[HSE06] rhombohedral Cu2Cr3SbSe8 (No. 166), 120° magnetic order: net magnetization = 0.00 μB per atom
[SevenNet-0 (machine-learned potential)] CsH3Cd2S2O10 (C2/m) (remark: doubtful: it relaxed to a cell whose proportions differ from the given one's by over 8%): minimum optical phonon frequency ω_min at the Γ point (imaginary modes negative) = -31.84 1/cm
[r2SCAN+rVV10] rhombohedral Ag2WBr6 (No. 148), -0.75% (0001) biaxial strain (remark: doubtful: two programs disagree under rev-vdW-DF2): longest center-to-vertex distance in the Br coordination polyhedron = 3.077 Å
[PBEsol] tetragonal K3Na2AuO2Te (No. 115), -1% (001) biaxial strain: reciprocal of the direction-averaged inverse hole effective mass = 1.343 m_e, energy relative to the unstrained structure = 1.072 meV per atom, average in-plane normal stress (+ tensile, − compressive) = -0.572 GPa